Calculated properties

crystal  space group  system  method  remark  result
amorphous InGaZnO4  -  O atom (of a hydroxyl; neighbours Ga at 1.92 Å (which has 4 O), Zn at 2.16 Å (5 O); H at 0.975 Å; 0.97 Å from the defect) at interstitial H (charge +1; as a hydroxyl; nearest metals Ga at 2.3 Å, Zn at 2.4 Å, Zn at 2.6 Å, In at 2.8 Å and In at 2.8 Å)  LAK ΔSCF on r²SCAN geometries  a learned potential made the glass; includes a lasting rearrangement of the glass; without the cell's charged background, about 0.2 eV higher per unit of positive charge  ΔE$_B$(O 1s) with respect to the pristine-film O average 1.24 eV
α-quartz SiO$_2$  P3$_2$21, #154  Sn-As pair (Sn$_\text{Si}$–As$_\text{Si}$), charge +1, atom: O with 1 As at 1.67 Å and 1 Sn at 2.00 Å, 1.7 Å from the defect  PBEsol ΔSCF on r²SCAN geometries  such values missed their lab check  ΔE$_B$(O 1s) relative to the perfect crystal 1.40 eV
a-HfO$_2$ (6.7 OH/nm²)  -  O atom (bonded to O and 2 Hf of the surface) of adsorbed atomic O, 0.84 nm⁻² coverage  HSE06 ΔSCF on r²SCAN+rVV10 geometries  not checked against measurements; one small patch, and a learned potential made the glass; a bond of the surface opens; less sure, as electrons probably drifted into a level that the hole pulls down  O 1s chemical shift referenced to the oxygen atom bonded to 2 H in the free H$_2$O molecule -3.37 eV
H-covered Ru(0001) (θ = 1 ML, fcc sites)  -  O atom (bonded to C) of intact adsorbed CO, 0.99 nm⁻² coverage  RPBE ΔSCF on r²SCAN+rVV10 geometries  not checked against measurements  ΔE$_B$(O 1s) relative to C-bonded O in CO gas with the surface's pre-adsorption work function added -5.39 eV
amorphous InGaZnO_x (In/Ga/Zn molar ratio 2/1/1)  -  O atom (neighbours Ga at 1.83 Å (which has 4 O), Zn at 2.05 Å (4 O), In at 2.10 Å (6 O), Ga at 2.25 Å (5 O)), undefected host, quenched structure no. 6  LAK ΔSCF on r²SCAN geometries  not checked against measurements; a learned potential made the glass  ΔE$_B$(O 1s) with respect to the pristine-film O average -0.02 eV
amorphous In-Ga mixed oxide with a molar In-to-Ga ratio of 1:1  -  O atom (neighbours In at 2.17 Å (which has 6 O), In at 2.18 Å (6 O), In at 2.20 Å (5 O), In at 2.24 Å (4 O); 3.14 Å from the defect) at an O vacancy holding one H (charge -1; as H on metal; the missing O was bonded to 4 In; nearest metals In at 2.1 Å, In at 2.3 Å, In at 2.3 Å, In at 2.6 Å and Ga at 3.1 Å)  r²SCAN ΔSCF  not checked against measurements; a learned potential made the glass; it may ionize in a larger cell; metals trap two of the electrons, and in HSE06 such forms are almost never as stable as charge +1; without the cell's charged background, about 0.2 eV higher per unit of positive charge  ΔE$_B$(O 1s) with respect to the pristine-film O average 0.01 eV
monoclinic HfO2(001) on amorphous SiO2  -  O atom (bonded to 2 Si at 1.63 Å with an angle of 135°; 4.0 Å from the defect's centre; 4.5 Å into the amorphous SiO2 from the interface) at interstitial H (charge +1; 6.7 Å into the amorphous SiO2 from the interface) in a stack  r²SCAN ΔSCF on HSE06 geometries  atoms' shifts narrowly missed their lab check; one small model of the interface  O 1s chemical shift relative to the same atom in the absence of the defect 0.77 eV
hydroxylated α-Al$_2$O$_3$(0001) slab carrying 15.3 bridging OH groups per square nanometer of surface  -  O atom (in CH3O3S; bonded to S, and to Al of the surface; accepting an H bond from O) of the adsorbed product of the step OH* + MeSO3H → O3SMe* + H2O, 0.73 nm⁻² coverage  r²SCAN ΔSCF on r²SCAN+rVV10 geometries  not checked against measurements; the product may have lower forms  ΔBE(O 1s) relative to gas-phase MeSO3H (O bonded to S) -1.84 eV; initial-state part of the O 1s shift (relative to O bonded to S in gaseous MeSO3H) -0.37 eV; final-state (screening) part of the O 1s shift (relative to O bonded to S in gaseous MeSO3H) -1.47 eV
amorphous Al2O3 between W(110) electrodes  -  O atom (bonded to 2 Al at 1.81 Å and 1 W at 2.12 Å; 2.1 Å into the amorphous Al2O3 from the electrode's outer plane) in a stack  r²SCAN ΔSCF  atoms' shifts narrowly missed their lab check; one small model of the interface; the stack has a lower, rebuilt form; the shift's zero is unsure by a few tenths of an eV  O 1s XPS chemical shift referenced to the average binding energy of amorphous Al$_2$O$_3$ sites 3 to 5.5 Å from the metal -1.55 eV
4H-SiC  -  O-N pair (O$_\text{i}$–N$_\text{C}$), 4H polytype, charge -1, on the C site with 4 Si at 1.89 Å, atom: O with 3 Si at 1.69 to 1.77 Å, part of the defect  r²SCAN ΔSCF  such values missed their lab check  ΔE$_B$(O 1s) relative to O_C (q = +2) -4.43 eV; initial-state O 1s binding-energy shift with respect to the O_C defect with charge +2 -5.41 eV; final-state component of the O 1s CLS (vs. O_C with q = +2) 0.98 eV
monoclinic HfO$_2$(010) sandwiched between TiN(001) electrodes with an excess of 7.5 O atoms/nm²  -  O atom (bonded to 1 Ti at 1.95 Å and 2 Hf at 2.13 to 2.17 Å; 1.6 Å from the defect's centre; 1.9 Å into the monoclinic HfO2(010) from the electrode's outer plane) at an O vacancy (2.1 Å into the monoclinic HfO2(010) from the electrode's outer plane) in a stack  PBEsol ΔSCF on r²SCAN geometries  atoms' shifts narrowly missed their lab check; one small model of the interface; includes a wider rearrangement of the stack; the shift's zero is unsure by a few tenths of an eV  O 1s core-level shift relative to the mean binding energy 3 to 5.5 Å from the metal in defect-free monoclinic HfO$_2$(010) -0.13 eV; initial-state O 1s binding-energy shift with respect to the mean peak position 3–5.5 Å from the metal in monoclinic HfO$_2$(010) without the defect 0.35 eV; final-state relaxation contribution to the O 1s binding energy shift relative to the average for atoms 3 to 5.5 Å from the metal in pristine monoclinic HfO$_2$(010) -0.48 eV
amorphous HfO2 on amorphous In2O3  -  O atom (bonded to 3 In at 2.03 to 2.10 Å; 1.6 Å into the amorphous In2O3 from the interface) in a stack  PBEsol ΔSCF on HSE06 geometries  atoms' shifts narrowly missed their lab check; one small model of the interface  O 1s BE shift (reference: mean peak position inside the amorphous In$_2$O$_3$ film) -0.47 eV; initial-state (IS) term of the O 1s core-level shift (CLS) with the mean line inside the amorphous In$_2$O$_3$ taken as zero -0.58 eV; final-state contribution to the O 1s core-level shift relative to the mean line inside the amorphous In$_2$O$_3$ 0.11 eV